According to DFT (PBEsol), the (110) face of CuAu₅Sn₄ (I4, No. 79) (11.8 Å thick film) has a density of states within about 0.2 eV of the Fermi energy of 0.362 states/eV per atom.
At the r2SCAN meta-GGA level, substitutional Fe on the Zn site (site 1 of 2) in α-trizinc divanadate (1 out of 6) shows a substitution energy E_sub of 0.45 eV.
At the TM level, a neutral H interstitial defect in BaZrSiO₅ (C2/c, No. 15) (32-atom host supercell) (remark: doubtful: differences from other cells or methods may come from unequal k-meshes, smearings or other settings) shows a maximum atom-resolved spin moment of 0.304 μB.
According to DFT (PBEsol), ZrCoGe (Pnma, No. 62) has a volume per atom of 15.0 A^3/atom.
At the DFT (PBEsol) level, the (101̄0) face of ScCu₃Ga₂ (P6₃/mmc, No. 194) (10.7 Å thick film) shows a density of states within about 0.2 eV of the Fermi energy of 0.482 states/eV per atom.
At the r2SCAN meta-GGA level, a neutral Mo vacancy defect in Mo₄Cr₅ (I4/mmm, No. 139) (27-atom host supercell) shows a density of states within about 0.4 eV of the Fermi energy of 0.752 states/eV per atom.
At the DFT (PBEsol) level, the (100) face of PbTe₂ (I4/mcm, No. 140) (13.8 Å thick film) shows an EA of 4.48 eV.
According to LDA (VWN), ScTaAu₈ (P4/m, No. 83) has a calculated band gap of 0.00 eV.
At the DFT (PBEsol) level, a neutral Rh vacancy defect (site 1 of 2) in Sc₄FeRh₃ (I4/mmm, No. 139) (32-atom host supercell) shows a density of states within about 0.4 eV of the Fermi energy of 0.584 states/eV per atom.
At the r2SCAN+rVV10 level, Co₇Pd (P6̄m2, No. 187) shows a density of states within about 0.4 eV of the Fermi energy of 0.775 states/eV per atom, a spin polarization near the Fermi level of -68.13 % and a maximum atom-resolved spin moment of 1.967 μB.
According to r2SCAN meta-GGA, Zn₆TeS₅ (P31m, No. 157) has a formation energy per atom of -0.88 eV per atom.
At the DFT (PBEsol) level, the (11-20) surface of GaPbIO6 (P312) (7.8 Å film) shows a calculated band gap of 1.60 eV.
According to CAM-B3LYP, In3Ga4AsSb6 (Cm) has a calculated maximum gap around the Fermi energy of 1.031 eV and a calculated energy separation between the highest filled and lowest empty states of 1.031 eV.
At the r2SCAN meta-GGA level, a neutral Zn vacancy in ScZn2 (P6/mmm) (36-atom cell, Sc-rich) shows a formation energy of 1.20 eV.
According to PET-MAD-S 1.6 (machine-learned potential), substitutional Ag on the Ta site in β-tantalum heminitride (1 out of 18) has a substitution energy E_sub of 3.40 eV.
According to r2SCAN meta-GGA, FeN2 (Pnnm) has a density of states within about 0.4 eV of the Fermi energy of 0.751 states/eV per atom.